Computed values

compound; system; theory; remark; trap energy above the valence band of 1L WSe₂, +2/+1 transition [eV]; trap energy above the valence band of 1L WSe₂, +2/0 transition [eV]
an O vacancy near the interface of amorphous HfO2 on monolayer WSe2; 2.0 Å into the amorphous HfO2 from interface 1; HISS; "one site in one model; one charge is only metastable; the defect moves or rebonds away from this site; includes a wider rearrangement of the stack; a lower structure may be missing; the same calculation in HSE06 missed its lab check"; 2.15; 1.94